{"formula": "Hf3Al", "sg": "Cmcm", "case": "(001) surface", "xc": "RPA, on RPBE's structures", "E_ads^RPA(CO) [eV]": -3.37}